Computed values

Formula; Case; Theory; Remark; Initial-state ΔBE(O 1s) vs. the O mean in the defect-free film [eV]; Initial-state O 1s core-level binding energy shift relative to the same atom in the defect-free structure [eV]
amorphous-phase InGaZnO4; "O atom (bonded to 2 In, 1 Ga and 1 Zn; 3.64 Å from the defect) at interstitial H (charge -1; as H on metal; nearest metals Zn at 1.7 Å, In at 2.1 Å, Zn at 2.9 Å, Ga at 3.0 Å and In at 3.2 Å)"; r2SCAN meta-GGA; "not checked against measurements; a learned potential made the glass; usually not the lowest form at this charge; includes a lasting rearrangement of the glass; without the cell's charged background, about 0.2 eV higher per unit of positive charge; with the core hole its sign may differ"; 0.31; 0.00
amorphous indium gallium zinc oxide with an atomic ratio of In:Ga:Zn = 2:1:2; "O atom (bonded to 1 In and 3 Zn; 2.74 Å from the defect) at an O vacancy (charge 0; the missing O was bonded to 1 In, 1 Ga and 2 Zn; nearest metals Zn at 1.5 Å, Ga at 1.7 Å, In at 1.9 Å, Zn at 2.6 Å and Zn at 3.6 Å)"; r2SCAN meta-GGA; "not checked against measurements; a learned potential made the glass; with the core hole its sign may differ"; -0.08; 0.03
amorphous InGaO_x (In/Ga = 1/1); "O atom (bonded to 1 In and 3 Ga; 2.56 Å from the defect) at interstitial H (charge -1; as H on metal; nearest metals Ga at 1.6 Å, Ga at 2.0 Å, Ga at 2.8 Å, In at 3.2 Å and In at 3.2 Å)"; r2SCAN meta-GGA; "not checked against measurements; a learned potential made the glass; usually not the lowest form at this charge; without the cell's charged background, about 0.2 eV higher per unit of positive charge; with the core hole its sign may differ"; 0.07; -0.03
amorphous indium gallium zinc oxide with an atomic ratio of In:Ga:Zn = 5:1:3; "O atom (bonded to 3 In and 1 Zn; 2.96 Å from the defect) at interstitial H (charge -1; as a hydroxyl; nearest metals Zn at 2.4 Å, In at 2.5 Å, In at 2.6 Å, In at 2.9 Å and In at 3.1 Å)"; r2SCAN meta-GGA; "not checked against measurements; a learned potential made the glass; it may ionize in a larger cell; metals trap two of the electrons, and in HSE06 such forms are almost never as stable as charge +1; includes a lasting rearrangement of the glass; without the cell's charged background, about 0.2 eV higher per unit of positive charge; with the core hole its sign may differ"; 0.11; 0.01
amorphous indium gallium zinc oxide with an atomic ratio of In:Ga:Zn = 2:2:1; "O atom (bonded to 3 In; to 3 In and 1 Zn without the defect; 3.91 Å from the defect) at interstitial H (charge +1; as a hydroxyl; nearest metals Zn at 2.5 Å, Zn at 2.7 Å, Ga at 2.8 Å, In at 2.8 Å and In at 2.9 Å)"; r2SCAN meta-GGA; "not checked against measurements; a learned potential made the glass; without the cell's charged background, about 0.2 eV higher per unit of positive charge; with the core hole its sign may differ"; 0.01; 0.07
amorphous In-Ga-Zn oxide (In:Ga:Zn = 5:1:6); "O atom (bonded to 3 In and 1 Zn; 3.21 Å from the defect) at interstitial H (charge +1; as a hydroxyl; nearest metals Zn at 2.5 Å, In at 2.5 Å, Ga at 2.6 Å, Zn at 2.7 Å and Zn at 3.0 Å)"; r2SCAN meta-GGA; "not checked against measurements; a learned potential made the glass; includes a lasting rearrangement of the glass; without the cell's charged background, about 0.2 eV higher per unit of positive charge; with the core hole its sign may differ"; 0.59; -0.01
amorphous indium gallium zinc oxide with an atomic ratio of In:Ga:Zn = 4:2:3; "O atom (bonded to 2 In and 2 Zn; 3.02 Å from the defect) at an O vacancy (charge +2; the missing O was bonded to 1 In, 1 Ga and 1 Zn; nearest metals Zn at 2.1 Å, Ga at 2.4 Å, In at 2.5 Å, In at 3.0 Å and Zn at 3.0 Å)"; r2SCAN meta-GGA; "not checked against measurements; a learned potential made the glass; without the cell's charged background, about 0.2 eV higher per unit of positive charge; with the core hole its sign may differ"; -0.45; 0.11
amorphous In2O3; "O atom (bonded to 4 In; 3.13 Å from the defect) at interstitial H (charge -1; as a hydroxyl; nearest metals In at 2.6 Å, In at 2.6 Å, In at 2.8 Å, In at 2.9 Å and In at 3.0 Å)"; r2SCAN meta-GGA; "not checked against measurements; a learned potential made the glass; it may ionize in a larger cell; metals trap two of the electrons, and in HSE06 such forms are almost never as stable as charge +1; includes a lasting rearrangement of the glass; without the cell's charged background, about 0.2 eV higher per unit of positive charge; with the core hole its sign may differ"; 0.62; -0.18
amorphous indium gallium zinc oxide with an atomic ratio of In:Ga:Zn = 1:2:1; "O atom (bonded to 2 Ga and 1 Zn; 3.94 Å from the defect) at an O vacancy holding one H (charge +1; as H on metal; the missing O was bonded to 1 In, 1 Ga and 1 Zn; nearest metals Ga at 1.7 Å, Zn at 1.9 Å, In at 2.9 Å, Zn at 3.5 Å and Ga at 3.5 Å)"; r2SCAN meta-GGA; "not checked against measurements; a learned potential made the glass; includes a lasting rearrangement of the glass; without the cell's charged background, about 0.2 eV higher per unit of positive charge; with the core hole its sign may differ"; 0.13; -0.10
amorphous In-Ga oxide (In:Ga = 3:1); "O atom (bonded to 3 In; 3.61 Å from the defect) at interstitial H (charge -1; as H on metal; nearest metals In at 1.8 Å, In at 2.0 Å, Ga at 2.8 Å, In at 3.0 Å and Ga at 3.1 Å)"; r2SCAN meta-GGA; "not checked against measurements; a learned potential made the glass; usually not the lowest form at this charge; without the cell's charged background, about 0.2 eV higher per unit of positive charge; with the core hole its sign may differ"; -0.55; -0.05
amorphous indium gallium zinc oxide with an atomic ratio of In:Ga:Zn = 1:3:6; "O atom (bonded to 1 Ga and 3 Zn; 2.83 Å from the defect) at interstitial H (charge -1; as H on metal; nearest metals Ga at 1.6 Å, Ga at 2.3 Å, Zn at 2.6 Å, Zn at 3.1 Å and Zn at 3.3 Å)"; r2SCAN meta-GGA; "not checked against measurements; a learned potential made the glass; usually not the lowest form at this charge; without the cell's charged background, about 0.2 eV higher per unit of positive charge; with the core hole its sign may differ"; -0.22; -0.14
amorphous indium gallium zinc oxide with an atomic ratio of In:Ga:Zn = 1:3:2; "O atom (bonded to 1 In, 1 Ga and 1 Zn; 3.80 Å from the defect) at an O vacancy holding one H (charge +1; as H on metal; the missing O was bonded to 2 Ga and 1 Zn; nearest metals Ga at 1.7 Å, Zn at 1.9 Å, Ga at 2.1 Å, Ga at 2.9 Å and In at 3.5 Å)"; r2SCAN meta-GGA; "not checked against measurements; a learned potential made the glass; without the cell's charged background, about 0.2 eV higher per unit of positive charge; with the core hole its sign may differ"; -0.19; -0.23
amorphous In-Ga-Zn oxide (In:Ga:Zn = 3:1:1); "O atom (bonded to 1 In, 1 Ga and 2 Zn; 2.99 Å from the defect) at an O vacancy holding one H (charge -1; as H on metal; the missing O was bonded to 3 In and 1 Ga; nearest metals Ga at 1.7 Å, In at 2.4 Å, In at 2.6 Å, In at 2.9 Å and In at 3.4 Å)"; r2SCAN meta-GGA; "not checked against measurements; a learned potential made the glass; it may ionize in a larger cell; metals trap two of the electrons, and in HSE06 such forms are almost never as stable as charge +1; includes a lasting rearrangement of the glass; without the cell's charged background, about 0.2 eV higher per unit of positive charge; with the core hole its sign may differ"; -0.12; -0.11
amorphous In-Ga-Zn oxide (In:Ga:Zn = 1:4:1); "O atom (bonded to 1 In and 2 Ga; 3.46 Å from the defect) at interstitial H (charge -1; as H on metal; nearest metals Zn at 1.6 Å, Ga at 1.8 Å, Ga at 2.7 Å, Ga at 3.4 Å and Ga at 3.4 Å)"; r2SCAN meta-GGA; "not checked against measurements; a learned potential made the glass; usually not the lowest form at this charge; without the cell's charged background, about 0.2 eV higher per unit of positive charge; with the core hole its sign may differ"; 0.12; -0.13
amorphous indium gallium zinc oxide with an atomic ratio of In:Ga:Zn = 2:1:3; "O atom (bonded to 2 In and 1 Zn; 3.09 Å from the defect) at interstitial H (charge -1; as H on metal; nearest metals Zn at 1.6 Å, Zn at 1.9 Å, Zn at 2.1 Å, Zn at 2.3 Å and Zn at 3.0 Å)"; r2SCAN meta-GGA; "not checked against measurements; a learned potential made the glass; usually not the lowest form at this charge; without the cell's charged background, about 0.2 eV higher per unit of positive charge; with the core hole its sign may differ"; -0.91; -0.04
amorphous In-Zn oxide (In:Zn = 2:1); "O atom (neighbours In at 2.07 Å (which has 5 O), In at 2.12 Å (6 O), In at 2.14 Å (5 O), In at 2.45 Å (5 O); 2.38 Å from the defect) at an O vacancy holding one H (charge +1; as H on metal; the missing O was bonded to 3 In and 1 Zn; nearest metals Zn at 1.8 Å, In at 2.1 Å, In at 2.3 Å, In at 2.6 Å and In at 3.4 Å)"; r2SCAN meta-GGA; "not checked against measurements; a learned potential made the glass; without the cell's charged background, about 0.2 eV higher per unit of positive charge; with the core hole its sign may differ"; 0.00; 0.47
amorphous GaZnO_x (Ga/Zn = 2/1); "O atom (bonded to 1 Ga and 3 Zn; 3.85 Å from the defect) at interstitial H (charge -1; as a hydroxyl; nearest metals Zn at 2.6 Å, Zn at 2.6 Å, Zn at 2.6 Å, Zn at 2.7 Å and Zn at 2.7 Å)"; r2SCAN meta-GGA; "not checked against measurements; a learned potential made the glass; metals trap two of the electrons, and in HSE06 such forms are almost never as stable as charge +1; includes a lasting rearrangement of the glass; without the cell's charged background, about 0.2 eV higher per unit of positive charge; with the core hole its sign may differ"; -0.44; -0.16
amorphous In-Ga-Zn oxide (In:Ga:Zn = 2:3:1); "O atom (bonded to 3 Ga; 3.73 Å from the defect) at an O vacancy holding one H (charge +1; as H on metal; the missing O was bonded to 1 In and 2 Ga; nearest metals Ga at 2.0 Å, In at 2.0 Å, Ga at 2.4 Å, Ga at 3.5 Å and Zn at 3.5 Å)"; r2SCAN meta-GGA; "not checked against measurements; a learned potential made the glass; without the cell's charged background, about 0.2 eV higher per unit of positive charge; with the core hole its sign may differ"; -0.81; 0.02
amorphous InGaO_x (In/Ga = 1/2); "O atom (bonded to 2 In and 1 Ga; 2.41 Å from the defect) at interstitial H (charge -1; as a hydroxyl; nearest metals In at 2.4 Å, In at 2.7 Å, In at 2.7 Å, In at 2.8 Å and In at 3.0 Å)"; r2SCAN meta-GGA; "not checked against measurements; a learned potential made the glass; it may ionize in a larger cell; metals trap two of the electrons, and in HSE06 such forms are almost never as stable as charge +1; includes a lasting rearrangement of the glass; without the cell's charged background, about 0.2 eV higher per unit of positive charge; with the core hole its sign may differ"; -0.57; -0.19
amorphous In-Zn oxide (In:Zn = 1:1); "O atom (bonded to 4 In; 3.08 Å from the defect) at interstitial H (charge -1; as H on metal; nearest metals Zn at 1.7 Å, In at 1.8 Å, Zn at 2.5 Å, In at 2.8 Å and Zn at 3.3 Å)"; r2SCAN meta-GGA; "not checked against measurements; a learned potential made the glass; usually not the lowest form at this charge; without the cell's charged background, about 0.2 eV higher per unit of positive charge; with the core hole its sign may differ"; 0.30; -0.28
amorphous InZnO_x (In/Zn = 1/5); "O atom (bonded to 1 In and 3 Zn; 2.80 Å from the defect) at an O vacancy holding two H (charge +2; as one H on metal and a hydroxyl; the missing O was bonded to 1 In and 3 Zn; nearest metals Zn at 1.9 Å, Zn at 2.2 Å, In at 2.3 Å, Zn at 2.8 Å and Zn at 3.1 Å)"; r2SCAN meta-GGA; "not checked against measurements; a learned potential made the glass; without the cell's charged background, about 0.2 eV higher per unit of positive charge; with the core hole its sign may differ"; 0.10; 0.21
amorphous Ga2O3; "O atom (bonded to 3 Ga; 2.61 Å from the defect) at interstitial H (charge -1; as H on metal; nearest metals Ga at 1.6 Å, Ga at 2.0 Å, Ga at 2.7 Å, Ga at 2.8 Å and Ga at 3.2 Å)"; r2SCAN meta-GGA; "not checked against measurements; a learned potential made the glass; usually not the lowest form at this charge; without the cell's charged background, about 0.2 eV higher per unit of positive charge; with the core hole its sign may differ"; -0.25; 0.21
amorphous indium gallium zinc oxide with an atomic ratio of In:Ga:Zn = 1:1:4; "O atom (bonded to 4 Zn; 3.06 Å from the defect) at an O vacancy holding one H (charge +1; as H on metal; the missing O was bonded to 4 Zn; nearest metals Zn at 1.9 Å, Zn at 2.1 Å, Zn at 2.4 Å, Zn at 2.8 Å and Zn at 2.9 Å)"; r2SCAN meta-GGA; "not checked against measurements; a learned potential made the glass; without the cell's charged background, about 0.2 eV higher per unit of positive charge; with the core hole its sign may differ"; 0.04; -0.05
amorphous indium gallium zinc oxide with an atomic ratio of In:Ga:Zn = 4:1:1; "O atom (bonded to 3 In; 2.80 Å from the defect) at an O vacancy holding two H (charge +2; as one H on metal and a hydroxyl; the missing O was bonded to 4 In; nearest metals In at 2.1 Å, In at 2.2 Å, In at 2.3 Å, In at 2.7 Å and In at 3.6 Å)"; r2SCAN meta-GGA; "not checked against measurements; a learned potential made the glass; includes a lasting rearrangement of the glass; without the cell's charged background, about 0.2 eV higher per unit of positive charge; with the core hole its sign may differ"; -0.17; 0.04